DFT results

amorphous hafnium lanthanum silicon oxynitride (Hf<sub>0.76</sub>La<sub>0.16</sub>Si<sub>0.08</sub>O<sub>0.881</sub>N<sub>0.692</sub>) by r2SCAN with HSE06's shift (remark: a learned potential made the glass) -> calculated E<sub>Tauc</sub> 3.528 eV, refractive index (633 nm) 2.338
a-Ge–Sb–Se (22 at.% Ge, 31 at.% Sb and 47 at.% Se) by r2SCAN with HSE06's shift (remark: a learned potential made the glass; this method failed a lab check: Tauc gap, between like materials) -> calculated E<sub>Tauc</sub> 0.828 eV
a-Ge–As–Se–S (23 at.% Ge, 28 at.% As, 32 at.% Se and 17 at.% S) by r2SCAN with HSE06's shift (remark: a learned potential made the glass; this method failed a lab check: Tauc gap, between like materials) -> calculated E<sub>Tauc</sub> 1.380 eV
amorphous Si77Zr15B8 oxynitride with 55% N by r2SCAN with HSE06's shift (remark: a learned potential made the glass) -> calculated E<sub>Tauc</sub> 3.810 eV, refractive index (633 nm) 1.916
amorphous Al95Zr5 oxide by r2SCAN with HSE06's shift (remark: a learned potential made the glass) -> calculated E<sub>Tauc</sub> 5.802 eV, refractive index (633 nm) 1.712
amorphous Ti59Hf41 oxide by r2SCAN with HSE06's shift (remark: a learned potential made the glass) -> calculated E<sub>Tauc</sub> 4.115 eV, refractive index (633 nm) 2.267
amorphous Al68Si32 oxide by r2SCAN with HSE06's shift (remark: a learned potential made the glass) -> calculated E<sub>Tauc</sub> 5.930 eV, refractive index (633 nm) 1.617
amorphous Ge39Si24Te37 by r2SCAN with HSE06's shift (remark: a learned potential made the glass; this method failed a lab check: Tauc gap, between like materials) -> calculated E<sub>Tauc</sub> 0.643 eV
a-Ta<sub>0.59</sub>Nb<sub>0.36</sub>Ba<sub>0.05</sub>O<sub>x</sub> by r2SCAN with HSE06's shift (remark: a learned potential made the glass) -> calculated E<sub>Tauc</sub> 4.388 eV, refractive index (633 nm) 2.126
amorphous Ge35Sb13Se52 by r2SCAN with HSE06's shift (remark: a learned potential made the glass; this method failed a lab check: Tauc gap, between like materials) -> calculated E<sub>Tauc</sub> 1.163 eV
a-Al<sub>0.38</sub>Ca<sub>0.34</sub>Si<sub>0.28</sub>O<sub>x</sub> by r2SCAN with HSE06's shift (remark: a learned potential made the glass) -> calculated E<sub>Tauc</sub> 6.090 eV, refractive index (633 nm) 1.638
amorphous Hf70Al30 oxide by r2SCAN with HSE06's shift (remark: a learned potential made the glass) -> calculated E<sub>Tauc</sub> 5.567 eV, refractive index (633 nm) 2.006
a-Ta<sub>0.59</sub>Y<sub>0.27</sub>Hf<sub>0.07</sub>Zr<sub>0.07</sub>O<sub>x</sub> by r2SCAN with HSE06's shift (remark: a learned potential made the glass) -> calculated E<sub>Tauc</sub> 4.735 eV, refractive index (633 nm) 2.117
amorphous As27Ge23Te36Se14 by r2SCAN with HSE06's shift (remark: a learned potential made the glass; this method failed a lab check: Tauc gap, between like materials) -> calculated E<sub>Tauc</sub> 0.744 eV
a-Ge–Se–S (20 at.% Ge, 71 at.% Se and 9 at.% S) by r2SCAN with HSE06's shift (remark: a learned potential made the glass; this method failed a lab check: Tauc gap, between like materials) -> calculated E<sub>Tauc</sub> 1.827 eV
a-Ge–As–Te (28 at.% Ge, 37 at.% As and 35 at.% Te) by r2SCAN with HSE06's shift (remark: a learned potential made the glass; this method failed a lab check: Tauc gap, between like materials) -> calculated E<sub>Tauc</sub> 0.534 eV